When strontium copper silicide (SrCu9Si2) (I41/amd) is calculated with r²SCAN, the CIELAB lightness L* is 78, the a* is 8, the CIELAB b* (+ yellow, − blue) is 1 and the C*_ab is 9.
We ran r²SCAN on Ti2Ni2Ir2ZnAl (P-4m2) and found that its CIELAB lightness L* is 78, its a* is 0.00, its CIELAB b* (+ yellow, − blue) is 1 and its C*_ab is 1.
We ran r²SCAN on Sr2Au4Sn3Sb (P-4m2) and found that its CIELAB lightness L* is 77, its a* is 0.00, its CIELAB b* (+ yellow, − blue) is 5 and its C*_ab is 5.
When intermetallic Ti2Au2In (P4/mbm) is calculated with r²SCAN, the CIELAB lightness L* is 80, the a* is -1, the CIELAB b* (+ yellow, − blue) is 3 and the C*_ab is 3.
We ran r²SCAN on ZnAl (R-3m) and found that its CIELAB lightness L* is 91, its a* is -1, its CIELAB b* (+ yellow, − blue) is -5 and its C*_ab is 5.
We ran r²SCAN on TaNb4W3 (Pmna) and found that its CIELAB lightness L* is 80, its a* is 0.00, its CIELAB b* (+ yellow, − blue) is 2 and its C*_ab is 2.
When HfZrCTe (P-3m1) is calculated with r²SCAN, the CIELAB lightness L* is 72, the a* is 4, the CIELAB b* (+ yellow, − blue) is 9 and the C*_ab is 10.
When intermetallic Ca2Ir2Ga (C2/c) is calculated with r²SCAN, the CIELAB lightness L* is 73, the a* is 0.00, the CIELAB b* (+ yellow, − blue) is 0.00 and the C*_ab is 1.
When LaPS (Pnma) is calculated with r²SCAN, the CIELAB lightness L* is 63, the a* is -1, the CIELAB b* (+ yellow, − blue) is -2 and the C*_ab is 2.
When intermetallic Ca2PdGa3 (Fmmm) is calculated with r²SCAN, the CIELAB lightness L* is 79, the a* is -2, the CIELAB b* (+ yellow, − blue) is 2 and the C*_ab is 3.
When intermetallic BaCaGa (P4/nmm) is calculated with r²SCAN, the CIELAB lightness L* is 74, the a* is 4, the CIELAB b* (+ yellow, − blue) is -1 and the C*_ab is 4.
When intermetallic CaY2Rh9 (R-3m) is calculated with r²SCAN, the CIELAB lightness L* is 85, the a* is 0.00, the CIELAB b* (+ yellow, − blue) is 4 and the C*_ab is 4.
When V2Ni9Pt (P4/mmm) is calculated with r²SCAN, the CIELAB lightness L* is 88, the a* is -1, the CIELAB b* (+ yellow, − blue) is 1 and the C*_ab is 1.
When BaSrMgNbO6 (F-43m) is calculated with r²SCAN, the CIELAB lightness L* is 33, the a* is -2, the CIELAB b* (+ yellow, − blue) is -9 and the C*_ab is 9.
When R1 phase of Au3Zn is calculated with r²SCAN, the CIELAB lightness L* is 86, the a* is 6, the CIELAB b* (+ yellow, − blue) is 9 and the C*_ab is 11.
We ran r²SCAN on Ca2NiPt4Sn3 (P-4m2) and found that its CIELAB lightness L* is 80, its a* is -1, its CIELAB b* (+ yellow, − blue) is 10 and its C*_ab is 10.
We ran r²SCAN on intermetallic TaNbMoRh (P4mm) and found that its CIELAB lightness L* is 84, its a* is -1, its CIELAB b* (+ yellow, − blue) is 5 and its C*_ab is 5.
When intermetallic MnNi9Ga2 (P4/mmm) is calculated with r²SCAN, the CIELAB lightness L* is 84, the a* is 1, the CIELAB b* (+ yellow, − blue) is 4 and the C*_ab is 4.
We ran r²SCAN on intermetallic Mg3Pd2Au2 (C2/m) and found that its CIELAB lightness L* is 83, its a* is 4, its CIELAB b* (+ yellow, − blue) is 8 and its C*_ab is 9.
We ran r²SCAN on Pt6CuSn (Fm-3m) and found that its CIELAB lightness L* is 84, its a* is -1, its CIELAB b* (+ yellow, − blue) is 4 and its C*_ab is 4.
We ran r²SCAN on La2Cu15Zn2 (R-3m) and found that its CIELAB lightness L* is 83, its a* is 3, its CIELAB b* (+ yellow, − blue) is 6 and its C*_ab is 7.
When intermetallic HfIrPdGa (I-4m2) is calculated with r²SCAN, the CIELAB lightness L* is 78, the a* is 1, the CIELAB b* (+ yellow, − blue) is 0.00 and the C*_ab is 1.
When lanthanum rhodium tin boride (La2Rh6SnB) (R-3m) is calculated with r²SCAN, the CIELAB lightness L* is 80, the a* is 3, the CIELAB b* (+ yellow, − blue) is 9 and the C*_ab is 9.
When La2Pd4InGa (P-3m1) is calculated with r²SCAN, the CIELAB lightness L* is 69, the a* is 11, the CIELAB b* (+ yellow, − blue) is 2 and the C*_ab is 11.
When ZrCuAl2 (R-3m) is calculated with r²SCAN, the CIELAB lightness L* is 78, the a* is 0.00, the CIELAB b* (+ yellow, − blue) is 0.00 and the C*_ab is 0.00.
We ran r²SCAN on Sr4Pd5PtP6 (Immm) and found that its CIELAB lightness L* is 67, its a* is 4, its CIELAB b* (+ yellow, − blue) is -1 and its C*_ab is 4.
When La3Ni2Ga4 (C2/m) is calculated with r²SCAN, the CIELAB lightness L* is 78, the a* is 0.00, the CIELAB b* (+ yellow, − blue) is 2 and the C*_ab is 2.
When intermetallic ZrTi2Ga4 (I4/mmm) is calculated with r²SCAN, the CIELAB lightness L* is 74, the a* is -1, the CIELAB b* (+ yellow, − blue) is 0.00 and the C*_ab is 1.
We ran r²SCAN+rVV10 on La2YMgO (P4/mmm) and found that its CIELAB lightness L* is 84, its a* is -4, its CIELAB b* (+ yellow, − blue) is 6 and its C*_ab is 8.
When intermetallic Sr3Ga3Al (C2/m) is calculated with r²SCAN, the CIELAB lightness L* is 76, the a* is 1, the CIELAB b* (+ yellow, − blue) is -3 and the C*_ab is 3.
We ran r²SCAN+rVV10 on BaYbAsBr (R3m) and found that its CIELAB lightness L* is 55, its a* is -1, its CIELAB b* (+ yellow, − blue) is 0.00 and its C*_ab is 1.
We ran r²SCAN on calcium scandium selenide (CaScSe2) (P4/nmm) and found that its CIELAB lightness L* is 36, its a* is -1, its CIELAB b* (+ yellow, − blue) is -12 and its C*_ab is 12.